DFT results

When C28H38Br2Cu2N2P2PtS2 (space group P-1) is calculated with r2SCAN+rVV10, the shear modulus is 5.0 GPa, the elastic modulus (E) is 13.1 GPa, the Poisson ratio is 0.30, the mass per unit volume is 2.02 g/cm^3, the bulk modulus −V(∂P/∂V) is 10.0 GPa and the universal elastic anisotropy (AU) is 1.7. When Ba4 Br2 I1 P1 (space group P2/m) is calculated with HSE06, the calculated Eg (with SOC) is 0.00 eV.